DFT results

At the r2SCAN meta-GGA level, C in the Mo Σ17 (530)[001] symmetric tilt GB (bcc) (replacing molybdenum 0.5 Å from the grain-boundary plane, one solute atom for every 0.87 nm²) (remark: this method missed its lab check; the solute relaxes over 1 Å off that site) shows a segregation energy from an interstitial site in bulk Mo (negative if bound) of -0.76 eV.
According to r2SCAN meta-GGA, B at the coincidence interface of Mo(110) with TiN(001) (one solute atom per 0.84 nm², matched at 12:10 surface cells, rotated by 26.2°, TiN strained by -1.9% and -4.1%) (remark: not checked against measurements; an idealized interface, with no sites tried inside the TiN) has a segregation energy from an interstitial site in bulk Mo (negative if bound) (most stable site) of -4.03 eV.